We ran r2SCAN ΔSCF on the H-Zn pair (H_i–Zn_Ga) in gallium(III) arsenide (GaAs) (charge 0, atom: As with 1 Zn at 2.38 Å and 3 Ga at 2.44 Å, 2.4 Å from the defect) (remark: such values missed their lab check; one k-point can split like atoms by about 0.3 eV) and found that its ΔEB(As 3d) relative to the perfect crystal is -0.20 eV, its initial-state term of ΔEB(As 3d) (defective minus perfect crystal) is -0.23 eV and its screening contribution to the As 3d binding-energy shift with respect to the pristine crystal is 0.03 eV. We ran PBEsol ΔSCF on r2SCAN+rVV10 geometries on an N atom (in C2H6N; bonded to 2 C, and to Hf of the surface) of the adsorbed product of the step ZrCp(NMe2)3 → Zr(C5H5)(NMe2)2* + NMe2* on clean (-111) face of HfO2 in the monoclinic phase (at a coverage of 0.76/nm²) (remark: its lab check passed, but had no case like this; the product may have lower forms) and found that its N 1s BE (vs. E_vac of the adsorbate-free surface, one-point calibration to experiment) is 402.35 eV. When a Zn atom (bonded to 4 O; to 5 O without the defect; 2.53 Å from the defect) at an O vacancy (charge +2; the missing O was bonded to 2 Ga and 2 Zn; nearest metals Ga at 1.9 Å, Zn at 2.4 Å, Ga at 2.4 Å, Zn at 2.5 Å and Zn at 3.6 Å) in amorphous In-Ga-Zn oxide (In:Ga:Zn = 2:1:3) is calculated with LAK on r2SCAN geometries (remark: such values missed their lab check; a learned potential made the glass; includes a lasting rearrangement of the glass), the nuclear quadrupole coupling constant C_Q of ⁶⁷Zn is 25.4 MHz. When an ordered monolayer of the carboxylic acid C9H18O2 (R-COOH → RCOO* + H*, R = octyl, H* on a surface anion) on pristine (010) surface of β-Ga2O3 (4.37 × 10¹⁴ molecules/cm², 3 per cell) is calculated with rev-vdW-DF2 (remark: this kind of calculation missed its lab check; such changes were mostly too negative), the ΔΦ (vacuum level shift, no band bending) is -1.93 eV. When a single B-step kink (close-packed step, triangular microfacet) on (111) of metallic rhodium (Rh) (space group Fm-3m) (calculated on vicinal (17 19 9) with 7.7 Å wide terraces and a kink–kink distance of 12.0 Å, no reconstruction) is calculated with PBEsol (remark: the same calculation in r2SCAN+rVV10 missed its lab check), the kink energy is 289 meV, the inverse linear density of thermal kinks estimated at 25 °C with no kink–kink interaction is 10000 nm, the inverse linear density of thermal kinks estimated at 200 °C with no kink–kink interaction is 160 nm and the inverse linear density of thermal kinks estimated at 400 °C with no kink–kink interaction is 20 nm. When barium fluoride (BaF2) (space group Fm-3m) (CaF2-type, under pure shear stress on (001) along [100]) is calculated with r2SCAN (remark: not checked against measurements; in r2SCAN an instability sets in before the peak), the engineering shear strain at peak shear stress is 38.5 %. When B on Al's site at the As core of the 30° Shockley partial in AlAs (space group F-43m) (Burgers vector 1/6⟨112⟩, line along ⟨110⟩, glide plane (111), core structure: glide set, with its core atoms paired along the line, one defect per 16.1 Å of line) is calculated with r2SCAN, the shortest interatomic distance from B in the bulk crystal (charge state 0) is 2.17 Å, the net charge on the boron atom from Löwdin population analysis, for the bulk defect with total charge 0 is -0.33 e and the V_rel in bulk (charge state 0) is -20.9 Å^3. We ran transition-state theory with Eckart tunneling on PW6B95-D3(BJ)//ωB97X-D3(BJ) on the homogeneous gas-phase protolytic reaction between SiBr(NH2)3 and NH3 producing Si(NH2)4 and HBr (remark: the same calculation in ωB97M-V missed its lab check on rates) and found that its log10 k at 100 °C (high-pressure limit, k in cm³ molecule⁻¹ s⁻¹) is -21.6, its log10 k at 200 °C (high-pressure limit, k in cm³ molecule⁻¹ s⁻¹) is -19.9, its log10 k at 300 °C (high-pressure limit, k in cm³ molecule⁻¹ s⁻¹) is -18.9 and its log10 k at 400 °C (high-pressure limit, k in cm³ molecule⁻¹ s⁻¹) is -18.1. When solid Os2(C5HF6N2)2(CO)6 (C5HF6N2 has SMILES FC(F)(F)c1cc(C(F)(F)F)[n-]n1) (molecular solid crystallizing in P-421m, primitive cell containing 2 formula units) is calculated with rev-vdW-DF2 (remark: this method missed its lab check on differences between like compounds; melting and decomposition are ignored; this method overstates metal-organics' vapor pressures, on average over tenfold; this functional's sublimation energies depend on the pseudopotentials), the log₁₀(P_sat/Pa) at 75 °C is 0.3, the log₁₀(P_sat/Pa) at 125 °C is 2.6 and the log₁₀(P_sat/Pa) at 175 °C is 4.3. When the reaction SiH3Cl* → SiH2Cl* + H* on Co/Si-terminated CoSi(100) precovered with 0.6 iPr-dad per nm² (1.56 nm² cell, iPr-dad: 1,4-diisopropyl-1,4-diazabutadiene) is calculated with rev-vdW-DF2 (remark: not checked against measurements; it may split as it lands), the reaction energy at infinite separation of the adsorbed species is -0.30 eV. We ran r2SCAN with semicore states on an O atom (bonded to 3 Ga at 1.94 to 1.97 Å) in amorphous oxide of Ga and Zn in the atomic ratio 5:1 (melt-quench model no. 6, without defects) (remark: such values missed their lab check; a learned potential made the glass) and found that its NQCC C_Q for ¹⁷O is 3.07 MHz. We ran r2SCAN on an Au atom inserted into amorphous W50Si20N30 (optimized from starting points in the largest free-volume pockets, avg. over sites) (remark: a learned potential made the glass) and found that its QTAIM charge of Au at the saddle point of the hop with the smallest migration barrier is -0.98 e, its VB(Au) at the TS of the lowest-Ea hop is 20.9 Å^3, its magnetic moment of Au at the saddle point of the lowest-barrier hop is 0 μB and its nearest-neighbor distance of Au at the saddle point of the lowest-barrier hop is 2.43 Å. We ran PBEsol on zb-Al0.75Sc0.25N:Ca,Ti with Ca on 8.33% and Ti on 8.33% of cation sites (0 GPa, Al28Sc12Ti4Ca4N48 quasirandom supercell, single configuration) (remark: not checked against measurements) and found that its energy referenced to the wurtzite polymorph is 115.7 meV per formula unit. When a C atom (in C3H9Si; bonded to 3 H and Si; one of 3 alike) of the adsorbed product of the step N-H* + SiMe3(NMe2) → N-SiMe3* + HNMe2 on Si(100)-(2×1) with every dimer capped by one NH2 and one H, the NH2 groups aligned on one side of the row (at a coverage of 0.85/nm²) is calculated with r2SCAN ΔSCF on r2SCAN+rVV10 geometries (remark: not checked against measurements; the product may have lower forms), the initial-state C 1s CLS (ref.: C bonded to 3 H and Si in gas-phase DMATMS) is 0.13 eV. When a ferroelectric Pca2_1 Hf0.5Zr0.5O2(001) film sandwiched between Ti-terminated TiN(111) electrodes under short-circuit conditions (8 cation planes (ordered alloy), rock-salt TiN under strain to fit the film, abrupt single-domain interfaces, polarization taken relative to cubic fluorite, Ru for the metal of the electrode's first plane at the top interface, polarized away from the top interface) is calculated with TASK on r2SCAN+rVV10 geometries (remark: not checked against measurements; the film became distorted at an interface), the Ez in the film (+z along the out-of-plane polarization) is -6.6 MV/cm. We ran r2SCAN+rVV10 on a slab model of the tetragonal Hf0.5Zr0.5O2 (101) surface (P42/nmc, free-standing, 6 cation layers) (indexed on a 3.6 × 3.6 × 5.2 Å cell, Hf and Zr in alternate planes, bare, doped with 1 N for O and 1 F for O per 45 Å² cell, dopants in the outermost cation layer) (remark: not checked against measurements; the doped film is only metastable) and found that its mean change on doping in the bond vectors of cation layer 1, counted from the face near the dopants is 0.25 Å, its mean change on doping in the bond vectors of cation layer 2, counted from the face near the dopants is 0.11 Å, its mean change on doping in the bond vectors of cation layer 3, counted from the face near the dopants is 0.03 Å, its mean change on doping in the bond vectors of cation layer 4, counted from the face near the dopants is 0.01 Å, its mean change on doping in the bond vectors of cation layer 5, counted from the face near the dopants is 0.00 Å and its mean change on doping in the bond vectors of cation layer 6, counted from the face near the dopants is 0.01 Å. We ran r2SCAN+rVV10 on rev-vdW-DF2 geometries on an ordered monolayer of the amine C18H39N (R-NH2 → RNH2*, R = octadecyl) on bare WC(0001), ending in W (3.9 × 10¹⁴ molecules/cm², 2 per cell) (remark: not checked against measurements) and found that its ΔE_rxn per molecule (vs uncoated surface + gas, negative if favourable) is -2.72 eV and its work function of the surface without the monolayer is 5.15 eV. When the etch step HBr(g) → Br (on 1 Zr) + H (on 1 O) (HBr splitting its H-Br bond, starting over Zr and O) on hydroxylated monoclinic ZrO2(-111) carrying 2.3 on-top (terminal) OH, 2.3 bridging OH and 2.3 H2O per square nanometre (1.33 nm² slab model) is calculated with r2SCAN+rVV10 (remark: not checked against measurements), the activation barrier relative to the adsorbed reactants is 0.07 eV, the transition-state energy relative to the separated reactants is -0.36 eV, the back-reaction barrier is 1.30 eV and the Ea,overall (largest value of later-state energy minus earlier-state energy) is 0.07 eV. We ran HSE06-D3(BJ)//r2SCAN+rVV10 on the reaction Cr(hfac)* + F* + Hhfac(g) → Cr(hfac)2* + HF(g) at a top Cr atom (originally bonded to 5 F) on (01-12) CrF3 at the fivefold site (A = 1.27 nm² per surface cell) (remark: not checked against measurements; a state may be metastable) and found that its reaction energy for uptake of the ligand is 0.85 eV. When a W interstitial defect (W_i) in carbon (C) (space group Fd-3m) (charge-neutral) is calculated with r2SCAN + T-matrix (remark: not checked against measurements), the first (lowest) phonon-scattering resonance frequency, from phase shifts, whether sharp or broad is 5.2 THz. We ran r2SCAN ΔSCF on a hydroxyl's O at interstitial H (charge +1) in amorphous In-Ga-Zn oxide (In:Ga:Zn = 10:1:1) (remark: a learned potential made the glass; some sites aren't minima in HSE06; some sites include a lasting rearrangement of the glass) and found that its 1σ spread of the O 1s core-level binding-energy shift over 28 sites is 0.38 eV. We ran LAK on r2SCAN geometries on CdTe (F-43m) with Br on 6.25% of the Te sites (9.0×10²⁰ cm⁻³) (periodic array of neutral dopants, at the undoped r2SCAN+rVV10 lattice, no spin-orbit coupling) (remark: not checked against measurements) and found that its EF − EC (rigid-band approximation, undoped host at the same electron concentration) is 1.097 eV and its rigid-band DOS at EF of the host at the same n-type carrier concentration is 5e+21 per eV per cm³. We ran r2SCAN on one Br atom captured by the Mo monovacancy in trimolybdenum silicide (Mo3Si) (space group Pm-3n) (Br adjacent to 6 Mo and 3 Si) (remark: not checked against measurements; the small cell strains the interstitial, raising its energy) and found that its Eb of interstitial Br to the vacancy (no ZPE, Eb > 0 for attraction) is 7.27 eV and its ZPE-corrected binding energy of interstitial bromine to the vacancy (positive for attraction) is 7.29 eV. When the etch step (*Ge)3GeBr + H(g) → (*Ge)2GeHBr + *Ge• (H• breaking the Ge-Ge back bond) on Br-covered Ge(111) with one adatom bound to each topmost Ge (1.25 nm² slab model) is calculated with r2SCAN+rVV10 (remark: not checked against measurements), the initial-state adsorption energy Ead (negative for binding) is -0.08 eV and the reaction energy from separated reactants to product is -0.64 eV. When Pd on Mo's site in Mo2C (space group Pbcn) (rich limits set by the pure elements or spontaneous vacancies, ignoring other compounds) is calculated with PBEsol on r2SCAN geometries (remark: not checked against measurements), the defect formation energy of dissolved Pd, Mo-rich chemical potentials, bulk Pd reference is 1.56 eV and the defect formation energy of dissolved Pd, C-rich chemical potentials, bulk Pd reference is 1.26 eV. We ran r2SCAN on Nb at the coincidence interface of Rh(111) with Al-terminated α-Al2O3(0001) (substituting on the most open Rh site, one solute atom per 0.75 nm², matched at 3:1 surface cells, rotated by 30°, Al2O3 strained by -2.2% and -2.2%) (remark: not checked against measurements; an idealized interface, with no sites tried inside the Al2O3; the cell's two interfaces act on each other across the thin layer; a lower structure may exist; the host has moments that may be an artifact) and found that its segregation energy ΔE_seg from a bulk Rh substitutional site (negative if bound) is -0.31 eV. When the gas-phase dissociative electron attachment e⁻ + TiCl3(hfac) → TiCl3⁻ + hfac (hfac: hexafluoroacetylacetonato) is calculated with PBE0-D3(BJ)//ωB97X-D3(BJ) (remark: not checked against measurements), the thermochemical threshold Eth(0 K) is 1.66 eV. We ran G0W0@ωB97X-D3(BJ)//ωB97X-D3(BJ) on gaseous SnH2(NMe2) (name: (dimethylamido)dihydridotin) (remark: not checked against measurements) and found that its BE of occupied level 1 (levels counted from the highest, degeneracies grouped) is 7.5 eV, its BE of occupied level 2 (levels counted from the highest, degeneracies grouped) is 8.4 eV, its BE of occupied level 3 (levels counted from the highest, degeneracies grouped) is 9.4 eV, its BE of occupied level 4 (levels counted from the highest, degeneracies grouped) is 11.2 eV, its BE of occupied level 5 (levels counted from the highest, degeneracies grouped) is 11.4 eV and its BE of occupied level 6 (levels counted from the highest, degeneracies grouped) is 11.6 eV. When the aqueous cleavage of the Si-O bond of Si(NH2)3-OSiH3 (a cluster model of silicon oxynitride) by H3PO4 with H3O⁺ (3 further explicit waters, etchant at 1 mol/L, its parts already together, associative path) is calculated with PBE0-D3(BJ)/SMD//B3LYP-D4 (remark: this method missed its lab check; the change with temperature is unreliable; probably overstates the barrier, as another protonated group would leave first), the log10 of the per-bond transition state theory rate in s⁻¹ at 80 °C with 1 M preformed etchant complex is 2.2 and the log10 of the per-bond transition state theory rate in s⁻¹ at 160 °C with 1 M preformed etchant complex is 4.1. When the reaction Zr(CH3COO)4* → Zr(CH3COO)4(g) at the added Zr atom (originally bonded to 6 F) on β-ZrF4(100) with one additional formula unit of ZrF4 (A = 1.54 nm² per surface cell) is calculated with ωB97M-V//r2SCAN+rVV10 (remark: not checked against measurements; a state may be metastable), the E_des of the etch product is 3.93 eV. When an antiparallel bilayer of CdI2-type PbCl2 midway between AbC AcB and AbC BaC stacking (bottom-up stacking notation, uppercase anions) is calculated with LDA (remark: not checked against measurements), the relative energy ΔE (reference: AbC AcB stacking) is 28.94 meV per unit cell and the interlayer gap Δz between the interfacial atomic planes is 2.750 Å. When a Zn atom (bonded to 4 O and 1 H; to 4 O without the defect; 1.75 Å from the defect) at an O vacancy with one H 2.8 Å away (charge -1; as H on metal; the missing O was bonded to 3 In; the metals nearest to the vacant site are In at 1.9 Å, In at 2.0 Å, In at 2.5 Å, In at 3.1 Å and In at 3.2 Å) in a-In–Ga–Zn–O with cation ratio In:Ga:Zn = 4:2:3 is calculated with HSE06 on r2SCAN geometries (remark: such values missed their lab check; a learned potential made the glass; metals trap two of the electrons, and in HSE06 such forms are almost never as stable as charge +1), the nuclear quadrupole coupling constant C_Q of ⁶⁷Zn is 20.8 MHz.